Crystal, Space group, System, Method, Result
RuV2TiN4, P-3m1, -, SevenNet-0 (machine-learned potential), "single-crystal elastic constant C44 39.46 GPa; Poisson's ratio from the Hill-averaged bulk and shear moduli 0.382; longitudinal wave speed c_L in a polycrystal 7.854 km s⁻¹; speed of sound (shear waves, polycrystal) 3.430 km s⁻¹; Debye temperature Θ_D from the average sound velocity 545.4 K"
SnNbZr, I4/mmm, +1% equibiaxial strain in (110), MACE-MPA-0 (machine-learned potential), strain energy E_s 4.428 meV/atom; mean in-plane stress σ_∥ (positive = tensile) 3.236 GPa